Crystal, Symmetry, Case, Method, Remark, Result, observed
2H-WSe2, -, -, HISS+SOC, -, calculated energy gap 1.46 eV, "band gap = 1.2 eV (2H, bulk, indirect)"
PdNi2Ga, P4/mmm, -, HSE03, doubtful: it relaxed to a cell whose proportions differ from the given one's by over 8%, magnetic moment 0.32 μB/atom, -
rhombohedral Sc3In2Al2N7, No. 166, (0001) in-plane biaxial strain of -1%, TASK, -, calculated lowest direct band-gap energy E_dir 1.952 eV, -
rhombohedral CaLa2ZrO6, No. 148, -, MACE-MPA-0 (machine-learned potential), -, elastic modulus C44 44.26 GPa; VRH Poisson's ratio 0.246; vL (polycrystal) 5.346 km s⁻¹; polycrystalline shear wave velocity 3.103 km s⁻¹; Debye temperature ΘD from the average sound velocity 411.6 K, -
monoclinic ordered In0.25Ga0.75P0.75Sb0.25, No. 6, -, MACE-MPA-0 (machine-learned potential), -, V/N 24.5 Å³ per atom, -
monoclinic LaAlO3, No. 11, -, PET-OMAD-S (machine-learned potential), doubtful: it relaxed to a cell whose proportions differ from the given one's by over 8%, polycrystalline shear modulus in the Voigt-Reuss-Hill approximation 49.04 GPa; E_Hill 123.5 GPa; VRH Poisson's ratio 0.259; vL (polycrystal) 5.580 km s⁻¹; polycrystalline shear wave velocity 3.183 km s⁻¹; Debye temperature ΘD from the average sound velocity 430.2 K, -
tetragonal TiWCu, No. 129, -, BEEF-vdW, -, formation energy -0.11 eV atom⁻¹, -
rhombohedral Rb2LuGaCl6, No. 148, -, PBEsol, -, V/N 30.3 Å³ per atom, -